Calculated properties

When Rb2GeTeO6 in R3 (gap: HSE06, wavelength: 589, thickness: 500) is calculated with PBE with spin-orbit coupling, by independent particles and with the shift to HSE06's gap, the IPA optical dielectric constant including spin-orbit interaction is 3.22.